Simulation summary

r2SCAN+rVV10 run on CdIBr [P63mc] finished: formation energy = -0.86 eV per atom